PBEsol gives B2PSb (R3m) a volume of 14.7 A^3/atom.